| crystal | case | theory | remark | segregation energy relative to a substitutional site in bulk Ru (negative = favorable segregation) [eV] |
|---|---|---|---|---|
| Si segregated to the (213̄1) twin boundary of hcp Ru | one solute per 0.93 nm² of GB, occupying the most loosely packed Ru site | r2SCAN | this method missed its lab check | -0.56 |